Computed values

decomposition of adsorbed Ti(CH$_3$CH(CH$_2$)CH$_3$)(CH$_3$)Cl$_2$ to adsorbed Ti(CH$_3$C(CH$_2$)CH$_3$)(CH$_3$)Cl$_2$ and an adsorbed hydrogen atom on the aluminum-terminated (110) surface of Al$_3$Ti | rev-vdW-DF2 (remark: this method puts whole depositions too far uphill) | reaction energy for separately adsorbed reactants and products: 0.42 eV
amorphous Si2N2O with 1.7 NH2, 3.4 OH and 3.4 NH per nm², reaction N-H* + GeCl4 → N-GeCl3* + HCl, 1.18 nm² cell, gas at 10 Pa | transition-state theory on r2SCAN+rVV10 (remark: this method missed its lab check on sticking probabilities; its edge-sharing tetrahedra may be unusually reactive; one patch of a glass that a learned potential made; the slab has a lower form) | common logarithm of the rate coefficient for the reverse process (per second) at 250 °C: 7.3 | log10 of the reaction probability per impingement at T = 250 °C: -5.4